First-principles data

Meep, on r²SCAN run on TaTe2 (P63mc), gap: HSE06, wavelength: 326, period: 89, width: 27, height: 134 finished: wire-grid ER (326 nm) = 46.1 dB, transmittance of the wire-grid polarizer at 326 nm = 58 %